Simulation summary

With r2SCAN + SOC, we obtain for argyrodite Ag8GeS6 a valence spin splitting of 0.00 meV, a valence spin splitting coefficient α of 0.06 eV Å and a conduction spin splitting of 0.00 meV.